Computed values

At the DFT (PBEsol) level, NaC(110) (space group I4_1/acd) (11.8 Å film) shows a mean nearest-neighbour (NN) spacing of 1.899 angstrom, a film thickness (nucleus to nucleus) of 10.44 angstrom and a shortest interatomic distance of 1.261 angstrom.

At the r²SCAN+D3(BJ) level, a sheet of In5GaSe6 (space group Cm) (1 layer) shows a mean nearest-neighbour (NN) spacing of 2.594 angstrom, a vertical distance between the top and bottom atoms of 5.423 angstrom, an a of 3.967 angstrom and a b-axis lattice constant of 20.64 angstrom.

At the rev-vdW-DF2 level, a nanosheet of alpha-PbO (3 layers) shows a mean nearest-neighbour (NN) spacing of 2.339 angstrom, a vertical distance between the top and bottom atoms of 12.72 angstrom and an average spacing between neighboring layers of 5.160 angstrom.

According to DFT (PBEsol), SnO2(010) (space group Pbca) (14.5 Å film) has a mean nearest-neighbour (NN) spacing of 2.023 angstrom, a film thickness (nucleus to nucleus) of 14.21 angstrom and a shortest interatomic distance of 1.969 angstrom.

According to DFT (PBEsol), MoW2Si6(001) (space group C222) (13.2 Å film) has a mean nearest-neighbour (NN) spacing of 2.502 angstrom, a film thickness (nucleus to nucleus) of 11.10 angstrom and a shortest interatomic distance of 2.432 angstrom.

At the DFT (PBEsol) level, TiSi(010) (space group Cmmm) (10.3 Å film) shows a mean nearest-neighbour (NN) spacing of 2.617 angstrom, a film thickness (nucleus to nucleus) of 8.397 angstrom and a shortest interatomic distance of 2.616 angstrom.

At the r2SCAN meta-GGA level, Al5PAs3Sb(11-20) (space group R3m) (6.1 Å film) shows a mean nearest-neighbour (NN) spacing of 2.431 angstrom, a film thickness (nucleus to nucleus) of 4.973 angstrom and a shortest interatomic distance of 2.314 angstrom.

At the DFT (PBE) level, RbO3Cl(11-20) (space group R3m) (6.1 Å film) shows a mean nearest-neighbour (NN) spacing of 1.799 angstrom, a film thickness (nucleus to nucleus) of 4.816 angstrom and a shortest interatomic distance of 1.514 angstrom.

According to DFT-LDA, AlScN2(11-20) (space group P-6m2) (5.2 Å film) has a mean nearest-neighbour (NN) spacing of 1.946 angstrom, a film thickness (nucleus to nucleus) of 3.658 angstrom and a shortest interatomic distance of 1.847 angstrom.

According to DFT (PBE), PdTiSi2(100) (space group Pmn2_1) (3.9 Å film) has a mean nearest-neighbour (NN) spacing of 2.484 angstrom, a film thickness (nucleus to nucleus) of 2.362 angstrom and a shortest interatomic distance of 2.469 angstrom.

According to DFT (PBE), the (11-20) surface of NbVN2 (space group P-6m2) (5.7 Å film) has a mean nearest-neighbour (NN) spacing of 2.004 angstrom, a film thickness (nucleus to nucleus) of 4.286 angstrom and a shortest interatomic distance of 1.909 angstrom.

According to DFT-LDA, the (10-10) surface of AuAgSn2 (space group P-3m1) (3.7 Å film) has a mean nearest-neighbour (NN) spacing of 2.686 angstrom, a film thickness (nucleus to nucleus) of 1.746 angstrom and a shortest interatomic distance of 2.680 angstrom.

According to DFT (PBE), Zn4HgSe4Te(100) (space group Imm2) (8.4 Å film) has a mean nearest-neighbour (NN) spacing of 2.484 angstrom, a film thickness (nucleus to nucleus) of 6.967 angstrom and a shortest interatomic distance of 2.427 angstrom.

At the DFT (PBE) level, the (10-10) surface of breithauptite (NiSb) (space group P63/mmc) (10.3 Å film) shows a mean nearest-neighbour (NN) spacing of 2.555 angstrom, a film thickness (nucleus to nucleus) of 8.885 angstrom and a shortest interatomic distance of 2.506 angstrom.

According to DFT (PBE), Ni2AsI(11-20) (space group P-6m2) (3.7 Å film) has a mean nearest-neighbour (NN) spacing of 2.394 angstrom, a film thickness (nucleus to nucleus) of 2.513 angstrom and a shortest interatomic distance of 2.300 angstrom.

At the DFT (PBE) level, MoTiP2(010) (space group Imm2) (8.3 Å film) shows a mean nearest-neighbour (NN) spacing of 2.422 angstrom, a film thickness (nucleus to nucleus) of 6.713 angstrom and a shortest interatomic distance of 2.353 angstrom.